Simulation summary

crystal & case & functional & remark & transition-state energy (relative to the separated reactants) [eV] \\
\hline
a-SiO2 (4.1 OH/nm²) & etch step (*O)2SiF2 + HCl(g) + NH3(g) → (*O)SiClF2 + *OH + NH3(g) (HCl breaking the Si-O back bond, with NH3 as the proton's relay; once the site has reacted with 1 HF), attack on the 1.61 Å bond of the Si with pre-reaction bonds to F (1.57, 1.58 Å) and O (1.60, 1.61 Å), in a cell of 1.45 nm² & HSE06-D3(BJ)//r2SCAN+rVV10 with a CCSD(T) cluster correction & r2SCAN+rVV10 missed its lab check on barriers; a higher saddle may lie on the way; one patch of a glass that a learned potential made; one site of one small amorphous model; the saddle covers only a later part of the step; the surface is metastable, as it has a lower form & -0.44 \\